First-principles data

* Cs4AmO4 (C2/m): r2SCAN shifted to the HSE06 gap n_a(589 nm) 1.96, refractive index n_b at 589 nm 2.07, RI (λ = 589 nm, ⊥ ab plane) 2.13